Computed values

Crystal  Symmetry  System  Functional  Remark  Result  lab value
Al₃PAsSb  Cm, No. 8  +4.5% shear strain between [010] and [001]  PET-OMat-S+D3(BJ) (machine-learned potential)  -  lowest optical phonon frequency at Γ (imaginary shown as negative) 40.89 cm⁻¹  -
MgPbSn2Te4  P2/m  -  r2SCAN+SOC  doubtful: the gap is so narrow that the bands may be crossed or inverted  calculated bandgap energy 0.07 eV  -
NaCaTeI  R3m, No. 160  -  PBEsol  -  formation energy -1.46 eV/atom  -
AuZn₂AlTe₄  I-42m, No. 121  -  mBJ  -  CBM effective mass 0.14 m_0  -
Hf3TeSe  Cmcm  -  MACE-MPA-0 (machine-learned potential)  doubtful: it includes the strain energy of another functional's geometry  Hf₃Te₂–Hf₃Se₂ mixing energy (I4/mmm endmembers as reference) 11.59 meV/atom  -
AuZn  Pmma, No. 51  -  PBEsol  -  formation energy -0.22 eV/atom  AuZn (Pm-3m): formation enthalpy = -46.1 kJ/mol, or -0.239 eV/atom (298 K)
KCa₂InBr₆  R3, No. 146  -  MS2  doubtful: it includes the strain energy of another functional's geometry  formation energy -1.84 eV/atom  -
Ga₄BP₅  I-4, No. 82  -  PBEsol  without LO-TO splitting  highest-frequency Γ mode without LO–TO splitting 645 cm⁻¹  -
InGa₂AlO₆  R-3, No. 148  +1.5% biaxial strain in the (0001) plane  PBEsol  without LO-TO splitting  highest-frequency Γ mode without LO–TO splitting 651 cm⁻¹  -
CsBrF2  Pnnm  -  r2SCAN+D4  -  V/N 27.3 Å³/atom  -
ZrTiSi₂O₈  Immm, No. 71  -  PET-OMAD-S (machine-learned potential)  -  orientation-averaged phonon thermal conductivity at 300 K 9.004 W/mK; average lattice thermal conductivity of the isotopically pure crystal at 300 K 9.067 W/mK  -
MgLa₂Y  P4mm, No. 99  +0.8% biaxial strain in the (001) plane  MACE-MPA-0 (machine-learned potential)  without LO-TO splitting  highest-frequency Γ mode without LO–TO splitting 199 cm⁻¹  -